Computed values

Formula & Symmetry & Case & experiment & Theory & Remark & Result \\
\hline
Li3RhH4 & Cmcm & Fe(Rh), sublattice concentration 1/8 & - & r2SCAN meta-GGA & - & lattice constant a 3.717 Å; lattice constant b 8.920 Å; lattice constant c 8.789 Å; mean distance from the doped site to its 4 nearest neighbours 1.605 Å; change in volume per atom -0.507 % \\
LiTl2FeF6 & Fm-3m & - & a = 8.329 Å (cubic elpasolite, high-pressure form) & r2SCAN meta-GGA & - & lattice constant a 8.238 Å \\
Ca2Pd2Cu & Immm & - & - & r2SCAN meta-GGA & - & lattice constant a 4.268 Å; lattice constant b 5.610 Å; lattice constant c 8.577 Å \\
stannite Cu2CdSnS4 & - & Au(Cu), sublattice concentration 1/8 & - & r2SCAN meta-GGA & - & lattice constant a 5.606 Å; lattice constant c 10.97 Å; mean distance from the doped site to its 4 nearest neighbours 2.632 Å; change in volume per atom 1.710 % \\
Au5In & R32 & Pb(In), sublattice concentration 1/4 & - & r2SCAN meta-GGA & - & lattice constant a 5.088 Å; lattice constant c 14.80 Å; mean distance from the doped site to its 12 nearest neighbours 3.030 Å; change in volume per atom 1.490 % \\
ScTi3Fe8 & R3m & Mo(Fe) (site 1 of 4), sublattice concentration 1/24 & - & r2SCAN meta-GGA & doubtful & lattice constant a 4.879 Å; lattice constant c 24.02 Å; mean distance from the doped site to its 6 nearest neighbours 2.504 Å; change in volume per atom 1.042 % \\
Mg3V2O8 & R-3m & S(O) (3-fold site), sublattice concentration 1/32 & - & HSE06 hybrid DFT & - & lattice constant a 6.044 Å; lattice constant c 13.77 Å; mean distance from the doped site to its nearest neighbour 2.080 Å; change in volume per atom 2.155 % \\
RbSb & P2_12_12_1 & Sn(Sb) (7-fold site), sublattice concentration 1/16 & - & HSE06 hybrid DFT & - & lattice constant a 7.250 Å; lattice constant b 7.484 Å; lattice constant c 12.97 Å; mean distance from the doped site to its 2 nearest neighbours 2.889 Å; change in volume per atom 0.320 % \\
Mg2V2O7 & C2/m & P(O) (4-fold site), sublattice concentration 1/21 & - & HSE06 hybrid DFT & - & lattice constant a 6.459 Å; lattice constant b 8.755 Å; lattice constant c 5.026 Å; mean distance from the doped site to its nearest neighbour 2.194 Å; change in volume per atom 4.766 % \\
Ca2Ir3PtSi4 & C222 & Ga(Si) (site 2 of 3), sublattice concentration 1/12 & - & r2SCAN meta-GGA & - & lattice constant a 5.765 Å; lattice constant b 5.773 Å; lattice constant c 10.16 Å; mean distance from the doped site to its 4 nearest neighbours 2.500 Å; change in volume per atom 0.532 % \\
BaLa2ZnO5 & I4/mcm & Pb(Ba), sublattice concentration 1/4 & - & HSE06 hybrid DFT & - & lattice constant a 6.914 Å; lattice constant c 11.59 Å; mean distance from the doped site to its 10 nearest neighbours 2.977 Å; change in volume per atom 0.590 % \\
Hg4S2SeTe & I-42m & - & - & r2SCAN meta-GGA & - & lattice constant a 6.168 Å; lattice constant c 12.30 Å \\
TcCl3 & R-3m & Se substituting for Cl (site 2 of 3), 1 in 18 & - & r2SCAN+rVV10 & - & lattice constant a 10.29 Å; lattice constant c 19.56 Å; mean distance from the doped site to its 2 nearest neighbours 2.501 Å; change in volume per atom -1.298 % \\
La2Au4Al3Si & P-4m2 & Pd substituting for Au (site 1 of 3), 1 in 16 & - & r2SCAN meta-GGA & - & lattice constant a 4.427 Å; lattice constant c 10.40 Å; mean distance from the doped site to its 4 nearest neighbours 2.570 Å; change in volume per atom -0.356 % \\
Rh3Pt12Cu & P4/mmm & - & - & DFT (PBEsol) & - & lattice constant a 3.877 Å; lattice constant c 15.47 Å \\
Ti5WZn2 & I4/mmm & Hf(Ti) (next to 8 Ti, 2 W and 4 Zn), sublattice concentration 1/20 & - & r2SCAN meta-GGA & - & lattice constant a 4.510 Å; lattice constant c 12.69 Å; mean distance from the doped site to its 14 nearest neighbours 2.988 Å; change in volume per atom 1.018 % \\
HfTi5N4 & P-1 & S substituting for N (next to 1 Hf and 5 Ti), 1 in 12 & - & r2SCAN meta-GGA & - & lattice constant a 3.081 Å; lattice constant b 6.082 Å; lattice constant c 6.866 Å; mean distance from the doped site to its 6 nearest neighbours 2.321 Å; change in volume per atom 3.076 % \\
YbCuAl2 & C2/m & Hf(Yb) (20-fold site), sublattice concentration 1/9 & - & r2SCAN meta-GGA & - & lattice constant a 9.323 Å; lattice constant b 5.385 Å; lattice constant c 8.906 Å; mean distance from the doped site to its 20 nearest neighbours 3.257 Å; change in volume per atom -1.472 % \\
pyrite-type PtP2 & - & Ni(Pt), sublattice concentration 1/8 & - & r2SCAN meta-GGA & - & lattice constant a 5.693 Å; mean distance from the doped site to its 6 nearest neighbours 2.324 Å; change in volume per atom -1.533 % \\
Al2BP3 & Cm & - & - & r2SCAN meta-GGA & - & lattice constant a 18.91 Å; lattice constant b 3.621 Å; lattice constant c 6.410 Å \\
CrPt4Ni3 & C2/m & Au(Ni) (next to 4 Ni and 8 Pt), sublattice concentration 1/12 & - & r2SCAN meta-GGA & - & lattice constant a 5.425 Å; lattice constant b 5.421 Å; lattice constant c 7.900 Å; mean distance from the doped site to its 12 nearest neighbours 2.742 Å; change in volume per atom 1.821 % \\
InGa6As5Sb2 & Imm2 & - & - & r2SCAN meta-GGA & - & lattice constant a 4.143 Å; lattice constant b 4.151 Å; lattice constant c 41.04 Å \\
Cd2SeTe & Cm & In(Cd) (site 3 of 4), sublattice concentration 1/16 & - & r2SCAN meta-GGA & - & lattice constant a 16.63 Å; lattice constant b 4.534 Å; lattice constant c 7.756 Å; mean distance from the doped site to its 4 nearest neighbours 2.809 Å; change in volume per atom 0.974 % \\
FeNi2 & P-3m1 & - & - & r2SCAN meta-GGA & - & lattice constant a 2.490 Å; lattice constant c 6.119 Å \\
CdSiN2 & I-42d & B(Si), sublattice concentration 1/8 & - & r2SCAN meta-GGA & - & lattice constant a 4.778 Å; lattice constant c 8.063 Å; mean distance from the doped site to its 4 nearest neighbours 1.601 Å; change in volume per atom -2.170 % \\
Ge2As2Te5 & P-3m1 & Sn(Ge), sublattice concentration 1/8 & - & r2SCAN+rVV10 & - & lattice constant a 4.127 Å; lattice constant c 16.97 Å; mean distance from the doped site to its 6 nearest neighbours 3.039 Å; change in volume per atom 1.209 % \\
Y2Ni4CuP3 & P-4m2 & - & - & r2SCAN meta-GGA & - & lattice constant a 3.909 Å; lattice constant c 9.229 Å \\
Co4Pt5Cu & P4/mmm & Fe(Co) (site 2 of 2), 25% Fe doping & - & r2SCAN meta-GGA & - & lattice constant a 2.702 Å; lattice constant c 18.46 Å; mean distance from the doped site to its 12 nearest neighbours 2.682 Å; change in volume per atom 0.821 % \\
Ca5Au4Ge & P4/mmm & - & - & r2SCAN meta-GGA & - & lattice constant a 3.577 Å; lattice constant c 18.35 Å; density 7.503 g/cm³; mean distance to the nearest neighbour 3.113 Å; shortest distance between two atoms 3.106 Å \\
HfSn3S5Se3 & Cm & Br(Se) (site 2 of 3), sublattice concentration 1/6 & - & r2SCAN meta-GGA & - & lattice constant a 12.87 Å; lattice constant b 7.656 Å; lattice constant c 7.446 Å; mean distance from the doped site to its 3 nearest neighbours 2.891 Å; change in volume per atom 0.873 % \\
Ba4Sr2Ca3 & C2/m & - & - & r2SCAN meta-GGA & - & lattice constant a 20.14 Å; lattice constant b 4.939 Å; lattice constant c 10.56 Å; density 2.807 g/cm³; mean distance to the nearest neighbour 4.075 Å; β of the conventional cell 108.0 ° \\
elpasolite Cs2NaYCl6 & - & - & a = 10.732 Å (elpasolite (cubic K2NaAlF6 type), powder X-ray diffraction) & DFT (PBEsol) & - & lattice constant a 10.65 Å; density 3.246 g/cm³; mean distance to the nearest neighbour 2.847 Å; mean distance from Cs to its 12 nearest neighbours 3.766 Å \\